Simulation summary

rhombohedral Li2PNbS6 (space group R3), uniaxial [1-100] strain of +2% by PBE0@PBE => calculated smallest direct gap 2.388 eV
tetragonal MnCoNiAl (space group P4mm), +0.75% shear, axes [110] and [001] by RPBE => calculated band gap 0.0 eV
WMoS4 (space group P-6m2), at 1.5 GPa by PBE+D3(BJ) => change in volume -2.561 %
InVAs2Cl2 (space group Amm2) by PBE+D3(BJ) => volume 25 Å³/atom